Computed values

## Pt₂BrCl₅I₂ (space group #8)
rVV10 results
average nearest-neighbor distance for chlorine atoms: 2.392 Å
average nearest-neighbor distance for bromine atoms: 2.586 Å